Task: estimate the HSE06 on r2SCAN geometries result for an In atom (bonded to 5 O; 2.65 Å from the defect) at an O vacancy (charge +2; the missing O was bonded to 1 In and 2 Ga; nearest metals Ga at 2.2 Å, In at 2.6 Å, Ga at 3.0 Å, Zn at 3.4 Å and In at 3.5 Å) in amorphous In-Ga-Zn-O (In:Ga:Zn = 1:3:2) (remark: such values missed their lab check, which had only other elements; a learned potential made the glass; includes a lasting rearrangement of the glass).
Answer: quadrupole coupling C_Q of ¹¹⁵In 462 MHz

Task: estimate the r2SCAN with half a core hole result for an O atom (neighbours In at 2.01 Å (which has 5 O), In at 2.07 Å (5 O), In at 2.08 Å (6 O); 2.83 Å from the defect) at an O vacancy (charge 0; the missing O was bonded to 3 In; nearest metals In at 1.7 Å, In at 1.8 Å, In at 2.2 Å, In at 3.2 Å and Ga at 3.6 Å) in amorphous In-Ga-Zn oxide (In:Ga:Zn = 3:1:1) (remark: such values missed their lab check; a learned potential made the glass).
Answer: shift of the onset of the O K-edge absorption (relative to the same atom without the defect) -0.45 eV and shift of the centroid of the O K-edge absorption (relative to the same atom without the defect) 0.01 eV